## In-Ga-Zn oxide (amorphous, 3:1:2 metal atomic ratio), O atom (neighbours Ga at 1.85 Å (which has 4 O), Zn at 1.96 Å (3 O), In at 2.06 Å (5 O), Zn at 2.43 Å (6 O); 2.9 Å from the defect) at an O vacancy holding two H (charge 0; as two H on metals; the missing O was bonded to 1 In and 2 Zn; nearest metals Zn at 2.0 Å, In at 2.0 Å, Zn at 2.3 Å, In at 3.2 Å and Ga at 3.5 Å)
r²SCAN ΔSCF results
remark: not checked against measurements; a learned potential made the glass
O 1s core-level binding energy shift relative to the O average in the defect-free film: 0.48 eV

## amorphous HfO₂ with 6.7 OH per nm², then with OH replaced by Br at 0.8 per nm², recoil ejection of HfBr from the surface, 15.79 eV recoil of HfBr as a whole along the outward surface normal, 6 Hf-O bonds to the surface, Hf 2.37 Å below the highest atom, 1.19 nm² cell, 0 K, single trajectory, departing fragment = kicked atoms plus any ligands still attached, minus any atoms that broke away
r²SCAN molecular dynamics results
remark: may be off, as the trajectory didn't conserve energy well; a learned potential made the glass
sphere-projected magnetic moment of the leaving fragment at 150.11 fs: 0.00 Bohr magnetons
sphere-projected magnetic moment of the leaving fragment at 184.43 fs: 0.00 Bohr magnetons
sphere-projected magnetic moment of the leaving fragment at 214.43 fs: 0.00 Bohr magnetons
sphere-projected magnetic moment of the leaving fragment at 243.85 fs: 0.00 Bohr magnetons
sphere-projected magnetic moment of the leaving fragment at 274.93 fs: 0.00 Bohr magnetons

## reaction Ni(Me-amd)2(g) + 15/2 O2(g) → Ni(s) + 4 CO2(g) + 4 HCN(g) + 7 H2O(g), Me-amd: N,N'-dimethylacetamidinate
optB88-vdW//rev-vdW-DF2 results
remark: this method missed its lab check, putting depositions too far uphill
electronic energy change of the reaction, ΔE: -26.11 eV
free energy of reaction, ΔG_r, at 200 °C and a partial pressure of 1 bar for each gas: -30.85 eV
free energy of reaction, ΔG_r, at 300 °C and a partial pressure of 1 bar for each gas: -31.78 eV
free energy of reaction, ΔG_r, at 400 °C and a partial pressure of 1 bar for each gas: -32.72 eV

## Al_5 on clean InP(110), most favorable adsorption geometry found, cluster unreacted with the surface
PBEsol results
remark: the same calculation in r2SCAN+rVV10 missed its lab check; may include a change of the surface itself; the intact adatom is only metastable; rests on an intact structure that is metastable against reacting with the surface; the flat form isn't level
energy released per atom when isolated adatoms aggregate into the cluster (positive if exothermic): 0.44 eV
energy cost of splitting off one atom as an isolated adatom: 0.49 eV

## acid-hydrolytic rupture of the Si–N linkage of Si(NH₂)₂(OH)-NHSiH₃ (a molecular model of silicon nitride) by H₃O⁺ in aqueous media, 1 further explicit water, [etchant] = 1 M, associative path, not the lowest found
DLPNO-CCSD(T)/CBS//B3LYP-D4 plus ωB97M-V/SMD solvation results
remark: this method missed its lab check; with so few waters the barrier may be far off; ωB97M-V's Si-N barriers are far below those from measured etch rates
effective activation Gibbs energy at 25 °C (maximum rise above the lowest preceding minimum, reactants included): 108.9 kJ/mol

## α-quartz silicon dioxide (P3₂21, #154), Al–F defect pair (Al_Si–Fᵢ), overall spin moment 1 μB when the defect charge is +1, 0 μB when it is 0
HSE06 + one-dimensional multiphonon theory results
remark: the same atoms are lower as another defect; from an extrapolated curve; such values missed their lab check badly, and real capture can be far faster
direct multiphonon hole capture cross-section at 300 K, charge state 0: 6.4e-17 cm²
direct multiphonon hole capture cross-section at 150 K, charge state 0: 9.8e-18 cm²
direct multiphonon hole capture cross-section at 450 K, charge state 0: 1.7e-16 cm²
hole capture coefficient C_p at 300 K by direct multiphonon capture, initial charge state 0: 3.7e-10 cm³/s
thermal activation energy of σ_p near 300 K, hole capture by the defect in charge state 0: 0.07 eV

## bare Cu2O(111), C atom (in C2F3O2; bonded to 2 O and C) of reacted CF3COOH (split into C2F3O2 (on Cu) and H (on O)), coverage 0.81 per nm²
r²SCAN+rVV10 results
remark: another termination may be more stable; the surface is metastable, as it has a lower form; includes a rearrangement of the slab; other products may be lower
shortest C–O bond: 1.24 angstrom
largest bonded C–O distance: 1.26 angstrom
C–C bond length: 1.55 angstrom
vertical position with respect to the top non-H surface atom prior to adsorption: 2.1 angstrom

## N vacancy near the heterointerface of Al₀.₅Ga₀.₅N grown pseudomorphically on GaN(0001), depth 0.9 Å in GaN, interface 2 = N-polar (000-1) GaN meeting Al₀.₅Ga₀.₅N, 1 Al + 3 Ga nearest neighbours
HSE06 results
remark: one site in one model; a metastable level; this method missed its lab check; includes rebonding
optical (vertical) defect level for charge +3 → +2, referenced to the valence band edge of GaN: 1.63 eV
Franck-Condon shift in the final state of the +3 → +2 charge transition: 0.99 eV
optical (vertical) defect level for charge +2 → +3, referenced to the valence band edge of GaN: -0.33 eV
Franck-Condon shift in the final state of the +2 → +3 charge transition: 0.97 eV
1D configuration coordinate offset ΔQ, charge states +3/+2: 3.9 amu^½ Å